Computed values

## PdAuAgIn (I-4m2, no. 119), -3.6% biaxial strain in the (100) plane
SevenNet-0 (machine-learned potential) results
lowest optical phonon at the zone centre (negative if imaginary): 66.89 cm⁻¹

## SnC2N2O2 (P-1)
rVV10 results
lowest optical phonon at the zone centre (negative if imaginary): 38.58 cm⁻¹